First-principles data

ML tin diselenide in contact with arsenic(01-12); r²SCAN+rVV10 with HSE06 band edges (remark: this method failed a lab check: a barrier's change between two contacts, against spectra); Schottky barrier to the conduction band 0.150 eV; Schottky barrier to the valence band 1.29 eV
Zr3TiN [P2_1/m]; r2SCAN; crystallographic density Dx 6.14 g/cc; energy above the convex hull of competing phases 132 meV per atom; cohesive energy (E_coh) 6.03 eV per atom; total density of states (TDOS) at EF 0.90 per eV per atom